At the r2SCAN+rVV10 level, the band of the bend of OH bonded to Si (mixed with the Si-O stretch of OH bonded to Si; motion of the slab's own bonds; the higher in wavenumber of 2 such; 2 modes per cell) at the reacting site before the step Al-O-H* + HfCl4 → Al-O-HfCl3* + HCl (earlier: AlMe3 monomer binds at O-H and loses Me as CH4, then H2O replaces the grafted group's Me with OH, releasing CH4 (twice)) on SiO₂(101) (α-cristobalite, 4.9 single silanols/nm²) (simulation cell of 1.6 nm²) shows an assigned motion's contribution to the vibrational band of 43 %.